First-principles data

A surface Rh atom (bonded to 9 Rh, and to F of the adsorbate; level with the adsorbate-free surface's top heavy atom; one of 6 alike) beside reacted XeF2 (split into Xe (on Rh) and 2 × F (on Rh)) on bare Rh(111) (coverage 1.01 per nm²) was studied in PBEsol ΔSCF on r2SCAN+rVV10 geometries (remark: its lab check passed, but had no case like this; other products may be lower), where its Rh 3d5/2 binding energy (referenced to the Fermi level, calibrated to one measured line) equals 306.84 eV and its Rh 3d5/2 BE shift from the substrate signal equals -0.38 eV.